Calculated properties

RbTlClF (P3m1) was studied in r2SCAN, where its non-SOC r2SCAN band gap equals 4.04 eV.
Ag$_{2}$MgP$_{2}$S$_{6}$ (C2/c) was studied in r2SCAN, where its non-SOC r2SCAN band gap equals 2.91 eV.
Tl$_{2}$HgBr$_{4}$ (C2/m) was studied in r2SCAN, where its non-SOC r2SCAN band gap equals 2.25 eV.
K$_{3}$AlS$_{3}$ (C2/m) was studied in r2SCAN, where its non-SOC r2SCAN band gap equals 3.51 eV.
Within r2SCAN, AgBS$_{2}$ (I$\bar{4}$2d) is found to have a non-SOC r2SCAN band gap of 2.35 eV.
InI$_{2}$Br (P$\bar{1}$) was studied in r2SCAN, where its non-SOC r2SCAN band gap equals 2.16 eV.
C$_{8}$H$_{8}$CuF$_{6}$N$_{4}$Sb (P$\bar{1}$) was studied in r2SCAN, where its non-SOC r2SCAN band gap equals 1.82 eV.
Within r2SCAN, NaCdAlCl$_{6}$ (P312) is found to have a non-SOC r2SCAN band gap of 4.94 eV.
Within r2SCAN, Ba$_{6}$Y$_{2}$W$_{3}$O$_{18}$ (R$\bar{3}$m) is found to have a non-SOC r2SCAN band gap of 3.13 eV.
Na$_{5}$LiCl$_{6}$ (C2/m) was studied in r2SCAN, where its non-SOC r2SCAN band gap equals 6.09 eV.
Li$_{6}$O(AsO$_{4}$)I (F$\bar{4}$3m) was studied in r2SCAN, where its non-SOC r2SCAN band gap equals 4.40 eV.
C$_{13}$H$_{16}$BF$_{2}$NO$_{3}$ (P1) was studied in r2SCAN, where its non-SOC r2SCAN band gap equals 2.53 eV.
Li$_{3}$ZrCl$_{7}$ (Cm) was studied in r2SCAN, where its non-SOC r2SCAN band gap equals 3.69 eV.
ordered Mg$_{0.75}$Cd$_{0.25}$Se (P$\bar{4}$3m) was studied in r2SCAN, where its non-SOC r2SCAN band gap equals 2.66 eV.
Within r2SCAN, Ba$_{2}$BiV$_{2}$O$_{7}$(PO$_{4}$) (P2$_{1}$/c) is found to have a non-SOC r2SCAN band gap of 3.49 eV.
Within r2SCAN, NaNb$_{13}$O$_{33}$ (C2/m) is found to have a non-SOC r2SCAN band gap of 2.26 eV.